Calculations on YNiSb (F-43m) (on the r2SCAN structure) with PBE0 yield a computed energy band gap of 1.03 eV.